First-principles data

At the r2SCAN level, the (100) facet of O12Rb3U4 (space group No. 229) shows a VBM depth below vacuum of 2.9 eV. According to r2SCAN, the (01-12) facet of delafossite silver aluminum oxide (space group No. 166) has a VBM depth below vacuum of 5.3 eV. At the r2SCAN+rVV10 level, the (001) facet of Se3ThTl2 (space group No. 11) shows a VBM depth below vacuum of 4.9 eV. According to r2SCAN+rVV10, the (013) facet of Ho2Se2Te (space group No. 70) (remark: 4f levels left out) has a VBM depth below vacuum of 5.4 eV. At the r2SCAN+rVV10 level, the (100) facet of olivine-type Mg2Se4Si shows a VBM depth below vacuum of 6.3 eV. According to r2SCAN+rVV10, the (210) facet of caesium calcium bromide (space group No. 62) has a VBM depth below vacuum of 6.2 eV. At the r2SCAN level, the (0001) facet of strontium orthovanadate (space group No. 166) shows a VBM depth below vacuum of 4.5 eV. At the r2SCAN level, the (101) facet of Ca2CoO7Si2 (space group No. 113) shows a VBM depth below vacuum of 4.5 eV. At the r2SCAN+rVV10 level, the (100) facet of As2CaP (space group No. 2) shows a VBM depth below vacuum of 3.6 eV. At the r2SCAN level, the (100) facet of magnesium orthogermanate (space group No. 62) shows a VBM depth below vacuum of 5.9 eV. At the r2SCAN level, the (10-10) facet of BaLiP (space group No. 194) shows a VBM depth below vacuum of 3.2 eV. At the r2SCAN level, the (010) surface of wolframite-type ScNbO4 (space group P2/c) shows a VBM depth below vacuum of 7.3 eV. According to r2SCAN, the (11-24) surface of BaAuSb (space group P63/mmc) has a VBM depth below vacuum of 3.5 eV. According to r2SCAN+rVV10, the (100) facet of O10Sc2Se2Te (space group No. 14) has a VBM depth below vacuum of 7.5 eV. According to r2SCAN+U+rVV10, the (01-12) facet of CuFeO3 (space group No. 148) has a VBM depth below vacuum of 6.1 eV. At the r2SCAN level, the (001) facet of Nb2O6Ra (space group No. 14) shows a VBM depth below vacuum of 5.7 eV.